Calculated properties

## GaInNSb [R3m, #160], (0001) biaxial strain, ε = +2.4%
DFT-PBEsol results
cell volume per atom: 22.1 Å³ per atom

## cubic cesium hexafluoroaluminate, uniaxially strained by +1% along [111]
DFT-PBEsol results
theoretical min. direct gap: 6.482 eV

## Eu2SeTe [R-3m, #166], (0001) biaxial strain, ε = -1.6%
DFT-PBE results
(0001) out-of-plane strain: 1.323 %

## potassium dichloroargentate [P-3m1, #164]
DFT-PBEsol results
bulk elastic modulus: 34 GPa